DFT results

HSE06 ΔSCF on r²SCAN+rVV10 geometries run on hydroxylated m-HfO2(-111) with terminal and bridging OH coverages of 2.3 and 2.3 nm⁻², surface O atom (bonded to 3 Hf, and to Ta of the adsorbate; 1.1 Å below the adsorbate-free surface's top heavy atom) beside the adsorbed product of the step O-Ta(NMe2)4* + H2O → O-Ta(NMe2)3(OH)* + HNMe2 (earlier: Ta(NMe2)5 binds at O-H and loses NMe2 as HNMe2), coverage 0.76 × 10¹⁴ cm⁻² (remark: its lab check passed, but had no case like this; the product may have lower forms) finished: core-level O 1s binding energy (from the vacuum level of the adsorbate-free surface, calibrated to one measured line) = 535.30 eV, core-level O 1s binding-energy shift (relative to the substrate's own line) = 0.10 eV
HSE06 ΔSCF on r²SCAN+rVV10 geometries run on α-cristobalite SiO2(101) with 4.9 Q³ silanols/nm², surface O atom (bonded to Si, and to W of the adsorbate; 0.1 Å above the adsorbate-free surface's top heavy atom) beside the adsorbed product of the step O-WF5* + H2O2 → O-WF4(OOH)* + HF (earlier: WF6 binds at O-H and loses F as HF), coverage 0.61 × 10¹⁴ cm⁻² (remark: its lab check passed, but had no case like this; the product may have lower forms) finished: core-level O 1s binding energy (from the vacuum level of the adsorbate-free surface, calibrated to one measured line) = 538.25 eV, core-level O 1s binding-energy shift (relative to the substrate's own line) = 0.30 eV